Calculated properties

* ZnGa2GeAs4 (I-42m, tetragonal): r²SCAN+rVV10 net magnetization 0.00 μB per atom
* Hf3NbC4 (Pm-3m, cubic): r2SCAN net magnetization 0.00 μB per atom
* MgIn3Te4 (Pm-3m, cubic): r2SCAN net magnetization 0.00 μB per atom
* Li4MgZn3N4 (P-43m, cubic): r2SCAN net magnetization 0.00 μB per atom
* Na2ZnB2O5 (P-1): r2SCAN net magnetization 0.00 μB per atom
* CsTi2As2O (I4/mcm, tetragonal): r2SCAN (remark: the magnetic order is undecided) net magnetization 0.05 μB per atom
* Ge3Se5F2 (I-4, tetragonal): HSE06+D3 net magnetization 0.00 μB per atom
* KTa3MoSi8N16 (P-6m2): r2SCAN net magnetization 0.00 μB per atom
* Fe8SnSe18 (P21, monoclinic): r²SCAN+rVV10 net magnetization 0.00 μB per atom
* ordered Ge0.125Si0.875 (P21, monoclinic): r²SCAN+rVV10 net magnetization 0.00 μB per atom
* KSrRu3As3 (P4/nmm, tetragonal): r²SCAN+rVV10 net magnetization 0.00 μB per atom
* B2ONF (Cmcm, orthorhombic): r²SCAN+rVV10 net magnetization 0.00 μB per atom